Computed values

crystal, system, functional, remark, result
F solute atom at the [001] symmetric tilt Σ5 (210) grain boundary in face-centred cubic Ir, "solute on the Ir site 1.0 Å away from the interface plane, boundary area of 0.83 nm² per solute atom", DFT-r2SCAN, this method missed its lab check; the solute relaxes over 1 Å off that site, segregation energy relative to a substitutional site in bulk Ir (negative = favorable segregation) -1.35 eV
Ge segregant at the Ti-terminated Ir(111)/TiN(111) coincidence interface, "1.02 nm² of interface per solute atom, surface cell ratio 16:13, relative rotation 13.9°, residual TiN strain 0.8% / 0.8%", DFT-PBEsol, "not checked against measurements; an idealized interface, with no sites tried inside the TiN", "solute binding energy at the most stable site relative to a substitutional site in bulk Ir, negative if bound -0.24 eV"
silicon at the coincidence-lattice interface between Ir(111) and the N-terminated (000-1) face of wurtzite-structure AlN, "most open Ir site substituted (one solute per 0.77 nm²), 4:3 commensurate cells, misorientation 30°, AlN strains 1% and 1%", DFT-r2SCAN, "not checked against measurements; an idealized interface, with no sites tried inside the AlN", segregation energy relative to a substitutional site in bulk Ir (negative = favorable segregation) -1.16 eV
Al at the coincidence interface of Ir(111) with Al-terminated α-Al2O3(0001), "0.77 nm² of interface per solute atom, surface cell ratio 3:1, relative rotation 30°, residual Al2O3 strain -1.1% / -1.1%", DFT-r2SCAN, "not checked against measurements; an idealized interface, with no sites tried inside the Al2O3; the cell's two interfaces act on each other across the thin layer", "solute binding energy at the most stable site relative to a substitutional site in bulk Ir, negative if bound -0.96 eV"